First-principles data

gallium monoarsenide in F4̄3m, no. 216, substitutional Ga on the As site at the As core of a Lomer dislocation, Burgers vector 1/2⟨110⟩, line along ⟨110⟩, glide plane (001), core structure: 5/7 ring, one defect per 16.0 Å of line by dielectric-dependent r2SCAN hybrid on r2SCAN geometries (remark: the same calculation in r2SCAN missed its lab check in Si; may be much too strong, as the cell's other dislocations add to the shear; includes the potential of a charged line, which depends on the cell; the crystal between the cell's cores is strongly sheared) → binding energy to the dislocation (positive if they attract, Fermi level 47% of the way up the gap, charge -2 at the core and -1 in the bulk) 1.49 eV